According to HSE06, a (010)-oriented surface of magnesium ditelluride [Pnnm] (slab thickness = 10.6 Å) has a nearest-neighbor distance averaged over all atoms of 2.788 Å, an extent of the slab's atomic coordinates along the surface normal of 8.916 Å and a minimum interatomic distance of 2.732 Å.
At the PBEsol level, Ga substituting for Sn (6-fold site) in Nb10Sn7 [P-31m] (1 in 14) shows a density of electronic states g(E) within roughly 0.4 eV on either side of the Fermi level of 0.626 states/eV per atom.
According to PBEsol, the neutral As vacancy (site 1 of 2) in Al7P5As2 [R3m] (56 atoms per supercell) (remark: doubtful: the moment doesn't fit the electron count, so bands are partly filled on this k-mesh) has a total spin moment m_s of the cell of 0.778 μ_B and a maximum local spin moment of 0.066 μ_B.
According to PBEsol, SrPtGe3 [I4mm] has a density of electronic states g(E) within roughly 0.2 eV on either side of the Fermi level of 0.326 states/eV per atom.
According to LAK, CrRu3 [P63/mmc] has a density of electronic states g(E) within roughly 0.4 eV on either side of the Fermi level of 1.084 states/eV per atom.
At the PBEsol level, a (100)-oriented surface of CsCuS [Cmcm] (slab thickness = 7.9 Å) shows an EA of 2.39 eV.
According to optPBE-vdW, a (110)-oriented surface of LaYPdCu [F-43m] (slab thickness = 7.5 Å) (remark: doubtful: it includes the strain energy of another functional's geometry) has a surface energy per unit area of 0.98 J m-2.
At the PBEsol level, an Au substitutional on Ir in MgIrZn [Imma] (12.5% Au substitution) shows a density of electronic states g(E) within roughly 0.4 eV on either side of the Fermi level of 0.469 states/eV per atom.
At the PBEsol level, a Li substitutional on Ga (5-fold site) in SrPtGa3 [C2/c] (site fraction 1/18) shows a density of electronic states g(E) within roughly 0.4 eV on either side of the Fermi level of 0.366 states/eV per atom.
According to SCAN+rVV10, Sc2TiN3 [I4/mmm] has a density of electronic states g(E) within roughly 0.4 eV on either side of the Fermi level of 0.229 states/eV per atom.
According to r2SCAN, La2PdN2 [I4/mmm] has a cell volume per atom of 17.9 Å³/atom.
At the optPBE-vdW level, the neutral Te vacancy in a sheet of Cr2PdTe6 (36-atom cell, μ_i = μ_i(pure element)) (remark: doubtful: it includes the strain energy of another functional's geometry) shows an E_form of 1.29 eV.
According to PBEsol, an As substitutional on Se (next to 6 Pb) in Pb3SnS2Se2 [Pmm2] (site fraction 1/8) has a ΔE_sub of 1.47 eV.
According to HSE06, an As substitutional on Si in SrCu3Si2 [P63/mmc] (site fraction 1/12) has a density of electronic states g(E) within roughly 0.4 eV on either side of the Fermi level of 0.327 states/eV per atom.
At the r2SCAN+SOC level, the (11-20) surface of Nb4SnC2S [P-6m2] (4.9 Å film) shows a density of electronic states g(E) within roughly 0.2 eV on either side of the Fermi level of 0.528 states/eV per atom.
At the r2SCAN level, SrAu2SnS4 [I222] shows a cell volume per atom of 25.8 Å³/atom.
At the HSE06 level, a (110)-oriented surface of Zr3Ti2N5 [I4/mmm] (slab thickness = 8.9 Å) (remark: doubtful: it includes the strain energy of another functional's geometry) shows a surface energy per unit area of 1.39 J m-2.
According to r2SCAN, a Nb substitutional on vanadium in VTe2H [R3m] (site fraction 1/13) (remark: doubtful: it includes the strain energy of another functional's geometry) has a ΔE_sub of -0.83 eV.
According to r2SCAN+D3(BJ), Sr substituting for Ti in delta′-Ti2N [I41/amd] (1 in 20) has a ΔE_sub of 4.39 eV.
At the r2SCAN level, a (110)-oriented surface of Rh3Ni [Pmmm] (slab thickness = 4.3 Å) (remark: doubtful) shows a surface energy per unit area of 2.05 J m-2.
At the SCAN level, Ga2B4As3Sb3 [P3m1] shows a calculated largest spacing between adjacent energy levels near the Fermi level of 0.383 eV and a calculated electronic gap between occupied and empty levels of 0.383 eV.
According to r2SCAN, the neutral Cu vacancy (4-fold site) in Cu7BiO12 [Im-3] (40 atoms per supercell) has a density of electronic states g(E) within roughly 0.4 eV on either side of the Fermi level of 0.476 states/eV per atom.
At the r2SCAN level, a (101)-oriented surface of ScTa2Ga4 [I4/mmm] (slab thickness = 4.2 Å) shows a surface energy per unit area of 1.59 J m-2.
At the PBEsol level, a neutral P-on-Au antisite defect in La2Pd3AuP4 [P-4m2] (40-atom cell, μ_i = μ_i(pure element)) shows an E_form of 1.06 eV.
According to r2SCAN, Ti substituting for Zr (next to 2 Nb and 6 Rh) in Zr6NbRh5 [C2/m] (1 in 12) has a ΔE_sub of 0.08 eV.
At the r2SCAN level, BaAu2VSe4 [I222] shows a total magnetic moment per atom of 0.13 Bohr magnetons per atom.
At the r2SCAN level, a Ni substitutional on Pd (site 3 of 3) in Ti4Pd5Zn [P4/mmm] (site fraction 1/20) (remark: doubtful: the cells may be in different spin or electronic states, so their differences needn't come from the stated change) shows a volume change per atom of -0.059 %.
According to LDA, FePt2Ga [I4/mmm] has a total magnetic moment per atom of 0.79 Bohr magnetons per atom.
At the r2SCAN level, ditantalum silicide [I4/mcm] shows a density of electronic states g(E) within roughly 0.4 eV on either side of the Fermi level of 0.542 states/eV per atom.
According to HSE06, an O substitutional on N (site 4 of 6) in Hf3Ta2NbN6 [P3m1] (site fraction 1/24) has a ΔE_sub of -0.77 eV.
At the r2SCAN+D3(BJ) level, a Si substitutional on Ga (12-fold site) in UIrGa5 [P4/mmm] (site fraction 1/20) shows a ΔE_sub of 0.07 eV.
According to HSE06, As substituting for Se (next to 3 Sn) in HfSnSe4 [P-3m1] (1 in 16) (remark: doubtful: the k-mesh, or the interpolation on it, may be too coarse) has a calculated largest spacing between adjacent energy levels near the Fermi level of 0.374 eV, a total spin moment m_s of the cell of 1 μ_B and a maximum local spin moment of 0.276 μ_B.